Simulation summary

| compound | symmetry | case | theory | mean distance to the nearest neighbour [Å] | distance between the film's outermost nuclei [Å] | shortest distance between two atoms [Å] |
|---|---|---|---|---|---|---|
| Au4In3Sb3 | P3m1, No. 156 | (11-20) slab, thickness t = 4.6 Å | PBEsol | 2.714 | 3.251 | 2.681 |
| GeTe4Y5 | I4/m, No. 87 | (001) slab, thickness t = 9.0 Å | r2SCAN | 2.924 | 6.514 | 2.742 |